With r2SCAN+rVV10//rev-vdW-DF2, we obtain for CH3CH2CH* dissociation to CH3CH2C* + H* at the (0001) surface of ruthenium (remark: the same calculation in rev-vdW-DF2 missed its lab check) an activation barrier relative to the adsorbed reactant of 0.01 eV.
Calculations on the reaction Mo(N(CH3)2)4* → Mo(CH3NCH2)(N(CH3)2)3* + H* on Mo(110) with r2SCAN+rVV10//rev-vdW-DF2 (remark: the same calculation in rev-vdW-DF2 missed its lab check) yield an activation barrier relative to the adsorbed reactant of 0.44 eV and a saddle-point energy with respect to the gaseous reactant of -3.97 eV.